Simulation summary

| Formula | Case | Method | Remark | Result |
|---|---|---|---|---|
| Si substituting for Rh at the coincidence interface of RhAl(110) with O-terminated α-quartz SiO2(0001) | most stable site, one solute atom per 1.25 nm², matched at 10:6 surface cells, rotated by 0°, SiO2 strained by 0.9% and -1.1% | r2SCAN | an idealized interface, with no sites tried inside the SiO2; the partner has distorted | distance between the silicon solute and its closest rhodium neighbor 2.45 Å; distance between the silicon solute and its closest aluminum neighbor 2.82 Å; distance between the silicon solute and its closest oxygen neighbor 3.37 Å; Bader partial charge of the Si impurity atom 0.50 e; site volume of the Si solute from Voronoi tessellation 16.0 Å^3 |
| Si at the coherent Rh(111)/Ru(0001) interface | energetically preferred site, coverage of one solute per 0.75 nm², surface cells matched 1:1, misorientation 0°, Ru in-plane strains -0.6% and -0.6% | r2SCAN | an idealized interface, with no sites tried inside the Ru | distance between the silicon solute and its closest rhodium neighbor 2.64 Å; Bader partial charge of the Si impurity atom 0.62 e; site volume of the Si solute from Voronoi tessellation 13.4 Å^3 |
| Al-site Si at the [1-10] symmetric tilt Σ3 (111) grain boundary in CsCl-type RhAl | lowest-energy site, one solute atom per 0.61 nm² | r2SCAN | - | distance between the silicon solute and its closest rhodium neighbor 2.41 Å; distance between the silicon solute and its closest aluminum neighbor 2.42 Å; site volume of the Si solute from Voronoi tessellation 12.9 Å^3 |